Q: What does r²SCAN+rVV10 give for Ga in place of Al at the 180° domain wall on (11-20) in wurtzite AlN (the armchair inversion boundary, charge 0, one defect per 107 Å² of wall, wall moving held flat) (remark: not checked against measurements)?
A: The activation energy for the domain wall to step through the defect (easier direction) is 2.046 eV, the barrier to the wall stepping through the defect in the less favourable direction is 2.046 eV, the overall activation energy for the domain wall to cross the defect, easier direction is 2.163 eV, the E_a for domain-wall motion past the defect (overall, hard direction) is 2.163 eV and the domain-wall motion barrier without the defect, for the same wall area is 2.042 eV.

Q: What does HSE06 on r²SCAN+rVV10 geometries give for Si_Ga at the 180° (101̄0) domain wall in wurtzite GaN (IDB* (zigzag) domain wall, total defect charge q = +1, one per 99 Å² of wall area, no bowing or kinks during wall motion) (remark: not checked against measurements; uncorrected for its images' field, which can attract the wall)?
A: The activation energy for the domain wall to step through the defect (easier direction) is 3.806 eV, the barrier to the wall stepping through the defect in the less favourable direction is 3.963 eV, the overall activation energy for the domain wall to cross the defect, easier direction is 3.806 eV and the E_a for domain-wall motion past the defect (overall, hard direction) is 3.963 eV.

Q: What does r²SCAN on r²SCAN+rVV10 geometries give for a proton bound to O at the 180° domain wall on (11-20) in R3c LiTaO3 (Y-type wall, q = +1, defect at (0.25, 0.625, 0.875) in the rhombohedral cell of the paraelectric parent, 81 Å² of wall per defect) (remark: not checked against measurements; uncorrected for its images' field, which can attract the wall)?
A: The activation energy for the domain wall to step through the defect (easier direction) is 0.047 eV, the barrier to the wall stepping through the defect in the less favourable direction is 0.057 eV, the overall activation energy for the domain wall to cross the defect, easier direction is 0.622 eV and the E_a for domain-wall motion past the defect (overall, hard direction) is 0.640 eV.

Q: What does r²SCAN on r²SCAN+rVV10 geometries give for Hf_Zr at the 180° domain wall on (010) in polar orthorhombic Hf₀.₅Zr₀.₅O₂ (space group Pca2_1) (Pbca-like wall with tetragonal mode reversed and polar layers in registry, layered cation order along c, q = 0, defect at (0.5, 0, 0.5) in the nonpolar parent cell, one defect per 53 Å² of wall, wall motion with O passing through the cation plane) (remark: not checked against measurements)?
A: The activation energy for the domain wall to step through the defect (easier direction) is 0.819 eV, the barrier to the wall stepping through the defect in the less favourable direction is 0.825 eV, the overall activation energy for the domain wall to cross the defect, easier direction is 0.821 eV, the E_a for domain-wall motion past the defect (overall, hard direction) is 0.825 eV and the domain-wall motion barrier without the defect, for the same wall area is 0.774 eV.